Computed values

crystal, case, theory, remark, initial-state Ga 1s binding-energy shift (relative to its element's mean in the defect-free film) [eV], initial-state Ga 1s binding-energy shift (relative to the same atom without the defect) [eV]
amorphous InGaZnO4, "Ga atom (bonded to 5 O; to 4 O without the defect; 2.25 Å from the defect) at interstitial H (charge -1; as a hydroxyl; nearest metals Ga at 2.2 Å, Zn at 2.4 Å, Ga at 2.4 Å, In at 2.9 Å and Ga at 3.0 Å)", DFT-r2SCAN, "not checked against measurements; a learned potential made the glass; metals trap two of the electrons, and in HSE06 such forms are almost never as stable as charge +1; includes a lasting rearrangement of the glass; without the cell's charged background, about 0.2 eV higher per unit of positive charge; with the core hole its sign may differ", -0.01, -0.21
amorphous In-Ga-Zn-O (In:Ga:Zn = 4:2:3), "Ga atom (bonded to 5 O; to 4 O without the defect; 3.28 Å from the defect) at an O vacancy holding one H (charge -1; as H on metal; the missing O was bonded to 2 In and 1 Zn; nearest metals In at 1.7 Å, In at 2.1 Å, Zn at 2.1 Å, In at 3.4 Å and In at 3.5 Å)", DFT-r2SCAN, "not checked against measurements; a learned potential made the glass; metals trap two of the electrons, and in HSE06 such forms are almost never as stable as charge +1; without the cell's charged background, about 0.2 eV higher per unit of positive charge; with the core hole its sign may differ", -0.11, -0.15
In-Ga-O in the amorphous phase (In:Ga at. ratio 1:5), "Ga atom (bonded to 4 O; 3.33 Å from the defect) (the lower in shift of 2 such) at an O vacancy (charge +2; the missing O was bonded to 3 Ga; nearest metals Ga at 2.0 Å, Ga at 2.1 Å, Ga at 2.5 Å, In at 3.0 Å and Ga at 3.3 Å)", DFT-r2SCAN, "not checked against measurements; a learned potential made the glass; without the cell's charged background, about 0.2 eV higher per unit of positive charge; with the core hole its sign may differ", 0.31, 0.35
amorphous In-Ga-Zn-O (In:Ga:Zn = 2:2:1), "Ga atom (bonded to 4 O; 2.62 Å from the defect) at interstitial H (charge -1; as H on metal; nearest metals In at 1.7 Å, Ga at 2.5 Å, Ga at 2.6 Å, Ga at 3.3 Å and Ga at 3.3 Å)", DFT-r2SCAN, "not checked against measurements; a learned potential made the glass; the structure isn't a minimum in HSE06; usually not the lowest form at this charge; without the cell's charged background, about 0.2 eV higher per unit of positive charge; with the core hole its sign may differ", 0.37, -0.18
amorphous In-Ga oxide (In:Ga = 1:2), "Ga atom (bonded to 6 O; to 5 O without the defect; 2.35 Å from the defect) at interstitial H (charge -1; as a hydroxyl; nearest metals Ga at 2.3 Å, Ga at 2.5 Å, In at 2.7 Å, Ga at 2.9 Å and In at 3.1 Å)", DFT-r2SCAN, "not checked against measurements; a learned potential made the glass; metals trap two of the electrons, and in HSE06 such forms are almost never as stable as charge +1; without the cell's charged background, about 0.2 eV higher per unit of positive charge; with the core hole its sign may differ", 0.06, 0.30
amorphous In-Ga-Zn-O (In:Ga:Zn = 4:1:1), "Ga atom (bonded to 5 O; 3.77 Å from the defect) at an O vacancy holding one H (charge -1; as H on metal; the missing O was bonded to 4 In; nearest metals Ga at 1.7 Å, In at 1.7 Å, In at 1.8 Å, In at 3.2 Å and Zn at 3.6 Å)", DFT-r2SCAN, "not checked against measurements; a learned potential made the glass; it may ionize in a larger cell; metals trap two of the electrons, and in HSE06 such forms are almost never as stable as charge +1; without the cell's charged background, about 0.2 eV higher per unit of positive charge; with the core hole its sign may differ", -0.02, 0.07
In-Ga-O in the amorphous phase (In:Ga at. ratio 1:1), "Ga atom (bonded to 4 O; 3.52 Å from the defect) at an O vacancy holding one H (charge +1; as H on metal; the missing O was bonded to 2 In and 1 Ga; nearest metals In at 1.8 Å, In at 2.0 Å, Ga at 2.8 Å, In at 3.6 Å and Ga at 3.7 Å)", DFT-r2SCAN, "not checked against measurements; a learned potential made the glass; includes a lasting rearrangement of the glass; without the cell's charged background, about 0.2 eV higher per unit of positive charge; with the core hole its sign may differ", -0.35, -0.11
amorphous Ga2O3, "Ga atom (bonded to 4 O; 2.58 Å from the defect) at an O vacancy holding one H (charge +1; as H on metal; the missing O was bonded to 3 Ga; nearest metals Ga at 1.7 Å, Ga at 2.5 Å, Ga at 2.6 Å, Ga at 3.6 Å and Ga at 3.6 Å)", DFT-r2SCAN, "not checked against measurements; a learned potential made the glass; includes a lasting rearrangement of the glass; without the cell's charged background, about 0.2 eV higher per unit of positive charge; with the core hole its sign may differ", 0.26, 0.01